Simulation summary

a-InGaZnO4 model prepared by cooling at 3 K/ps, O atom (bonded to 2 In and 2 Ga; 3.16 Å from the defect) at an O vacancy holding one H (charge -1; as H on metal; the missing O was bonded to 1 In, 1 Ga and 2 Zn; nearest metals Zn at 1.6 Å, Zn at 1.9 Å, Ga at 2.2 Å, In at 2.6 Å and Ga at 3.0 Å); HSE06 on r²SCAN geometries (remark: such values missed their lab check; a learned potential made the glass; metals trap two of the electrons, and in HSE06 such forms are almost never as stable as charge +1); quadrupole coupling C_Q of ¹⁷O: -2.88 MHz